{"compound": "YOCl", "space_group": "P4/nmm", "system": "(101) surface, 9.9 Å film", "method": "DFT-PBE", "VBM depth below vacuum [eV]": 6.39}
{"compound": "BiSbSeTe2", "space_group": "R3m", "system": "sheet, 1 layer", "method": "hybrid DFT (HSE06)", "remark": "doubtful", "VBM depth below vacuum [eV]": 5.48}
{"compound": "tetragonal HZO", "space_group": "#119", "system": "(1 0 0) surface plane, 4.0 Å film", "method": "DFT-PBE", "VBM depth below vacuum [eV]": 7.09}
{"compound": "HfSn2Se6", "space_group": "C2/m", "system": "sheet, 1 layer", "method": "DFT (LDA)", "VBM depth below vacuum [eV]": 6.08}
{"compound": "monoclinic Mg2ClBr3", "space_group": "#10", "system": "sheet, 1 layer", "method": "PBE+D3", "VBM depth below vacuum [eV]": 7.32}
{"compound": "CuPt-ordered InAlP2", "system": "(11-20) surface plane, 8.1 Å film", "method": "HSE06@PBE", "VBM depth below vacuum [eV]": 5.94}
{"compound": "tetragonal Mg2SnSiN4", "space_group": "#82", "system": "(1 0 0) surface plane, 9.4 Å film", "method": "DFT-PBEsol", "VBM depth below vacuum [eV]": 5.21}
{"compound": "GeBi2Te4", "space_group": "R-3m", "system": "sheet, 1 layer", "method": "PBE+SOC", "VBM depth below vacuum [eV]": 5.08}
{"compound": "rhombohedral Zn2SeTe", "space_group": "#160", "system": "(11-20) surface plane, 4.2 Å film", "method": "DFT (LDA)", "VBM depth below vacuum [eV]": 5.62}
{"compound": "SnPS3", "system": "sheet", "method": "DFT-PBEsol", "VBM depth below vacuum [eV]": 5.82}
{"compound": "monoclinic Mg2STe", "space_group": "#8", "system": "(0 1 0) surface plane, 8.7 Å film", "method": "hybrid DFT (HSE06)", "VBM depth below vacuum [eV]": 6.25}
{"compound": "rhombohedral InGaO3", "space_group": "#148", "system": "(0001) surface plane, 18.8 Å film", "method": "PW91", "VBM depth below vacuum [eV]": 6.30}